Compound; Space group; Theory; Cell volume per atom [Å^3/atom]
HfSi3C4; R3m, rhombohedral; DFT (r2SCAN); 12